HSE06 run on BiTiO3 (P6_3/mmc), lattice parameters set to GdTiO3 values finished: theoretical band gap = 0.00 eV
r2SCAN+SOC run on Ti6SnBi2 (P-62m) finished: theoretical band gap = 0.00 eV
SOGGA run on SrNa2SiTe4 (I222), lattice parameters set to SrAg2SiTe4 values finished: theoretical band gap = 0.62 eV
HSE06 run on SnSiN2 (Ima2), at 5 GPa finished: theoretical band gap = 0.90 eV
HSE06 run on CdZrN2 (P3m1), on the lattice of ZnZrN2 finished: theoretical band gap = 3.20 eV
GW (G₀W₀@PBE) run on GeSiO4 (C222_1), +1.5% (010) biaxial strain finished: theoretical band gap = 7.47 eV
LDA run on Ca2MgCo2 (Immm), lattice parameters set to Ca2MgRh2 values finished: theoretical band gap = 0.00 eV
HSE06 run on LiCdInSe3 (Cm), +3% biaxial strain in the (010) plane finished: theoretical band gap = 1.84 eV